RPBE//rev-vdW-DF2 gives adsorbed HCl on Co(0001) (remark: the same calculation in rev-vdW-DF2 missed its lab check) an adsorption energy (negative if bound) of 0.18 eV. rev-vdW-DF2//r²SCAN+rVV10 gives SiH2I2* on hexagonal La2O3(0001) hydroxylated to 10.0 OH per nm² (undissociated, 0.83 molecules/nm²) (remark: not checked against measurements; partly dissociated, with a bond stretched by over 18%; distant slab atoms move, so it may depend on the cell's size; one of several forms of this termination; the surface is metastable, as it has a lower form; at best metastable, as a reacted form is lower in r2SCAN+rVV10; a bond of the surface opens) an adsorption energy (negative if bound) of -1.20 eV. r²SCAN+rVV10//rev-vdW-DF2 gives adsorbed O2 on Rh(111) with preadsorbed Cl at 4.0 atoms/nm² (periodic surface cell of 1.01 square nanometres) (remark: the same calculation in rev-vdW-DF2 missed its lab check on clean surfaces; the slab's lower magnetic state isn't used) an adsorption energy (negative if bound) of -1.49 eV. r²SCAN+rVV10 predicts that GaEt3 adsorbed on amorphous HfO2 with 6.7 OH per nm² (undissociated, 0.84 molecules/nm²) (remark: not checked against measurements; one small patch, and a learned potential made the glass) has an adsorption energy (negative if bound) of -1.46 eV. rev-vdW-DF2//r²SCAN+rVV10 predicts that SiH2(NHtBu)2 adsorbed on amorphous Al2O3 with 7.2 OH per nm² (coverage 0.45 per nm², intact) (remark: not checked against measurements; one small patch, and a learned potential made the glass; the surface is metastable, as it has a lower form) has an adsorption energy (negative if bound) of -1.16 eV. RPBE-D3//r²SCAN+rVV10 predicts that atomic Cl adsorbed on α-quartz SiO2(10-10) with 7.6 vicinal silanols per nm² (surface concentration 0.76E14 cm-2) (remark: the same calculation in r2SCAN+rVV10 missed its lab check) has an adsorption energy (negative if bound) of -0.38 eV and an adsorption energy (against half a free Cl2 molecule) of 0.91 eV. rev-vdW-DF2//r²SCAN+rVV10 predicts that B2H6 adsorbed on 4H-SiC(0001), with one H on each top Si atom (coverage 1.02 per nm², intact) (remark: not checked against measurements) has an adsorption energy (negative if bound) of -0.17 eV. optB88-vdW//rev-vdW-DF2 gives AlCl3 on the Al/Ni-terminated (110) surface of NiAl (remark: the same calculation in rev-vdW-DF2 missed its lab check) an adsorption energy (negative if bound) of -1.73 eV and a formation energy (against Al(s), HCl(g) and H2(g)) of -5.02 eV. optB88-vdW//rev-vdW-DF2 predicts that SiBr4 on Si-terminated NbSi2(10-12) (remark: the same calculation in rev-vdW-DF2 missed its lab check) has an adsorption energy (negative if bound) of -0.63 eV and a formation energy (against HBr(g), SiH4(g) and H2(g)) of -3.72 eV. HSE06-D3//r²SCAN+rVV10 gives AlMe2Cl adsorbed on hydroxylated bixbyite In2O3(111), with 3.4 bridging OH per nm² (coverage 0.56 per nm², intact) (remark: not checked against measurements; counts from the monomer, though the vapour can be largely dimers; at best metastable, as a reacted form is lower in r2SCAN+rVV10) an adsorption energy (negative if bound) of -2.82 eV. optB88-vdW//rev-vdW-DF2 predicts that HCp adsorbed on the iridium (211) surface (remark: the same calculation in rev-vdW-DF2 missed its lab check) has an adsorption energy (negative if bound) of -3.20 eV and a formation energy (against CH4(g) and H2(g)) of 2.77 eV. RPBE-D3//r²SCAN+rVV10 gives NO on 2×1-reconstructed Si0.5Ge0.5(100) with both atoms of each dimer capped by one H (undissociated, 0.82 molecules/nm²) (remark: not checked against measurements; one random arrangement of the alloy; at best metastable, as a reacted form is lower in r2SCAN+rVV10) an adsorption energy (negative if bound) of -0.18 eV. rev-vdW-DF2//r²SCAN+rVV10 predicts that CF adsorbed on Si(100)-(2×1), with one Cl on each dimer atom (coverage 0.85 per nm², intact) (remark: not checked against measurements; the gap nearly closes, so it's sensitive to the cell and method; at best metastable, as a reacted form is lower in r2SCAN+rVV10) has an adsorption energy (negative if bound) of -1.12 eV. HSE06-D3//r²SCAN+rVV10 gives trimethyl(pyrrolidino)silane adsorbed on β-Si3N4(0001) with 6.0 F and 6.0 NH per nm² (coverage 0.67 per nm², intact) (remark: not checked against measurements) an adsorption energy (negative if bound) of -0.63 eV. RPBE//rev-vdW-DF2 gives adsorbed cyclo-C(CH3)CH2CH2CH2CH on the (0001) surface of ruthenium (remark: the same calculation in rev-vdW-DF2 missed its lab check) an adsorption energy (negative if bound) of 0.22 eV and a formation energy (against CH4(g) and H2(g)) of 6.19 eV. HSE06-D3//r²SCAN+rVV10 gives AlCl3 adsorbed on fluorinated wurtzite ZnO(10-10), with 11.9 F per nm² (coverage 0.75 per nm², intact) (remark: not checked against measurements; counts from the monomer, though the vapour can be largely dimers; the surface is metastable, as it has a lower form; at best metastable, as a reacted form is lower in r2SCAN+rVV10; a bond of the surface opens) an adsorption energy (negative if bound) of -2.15 eV.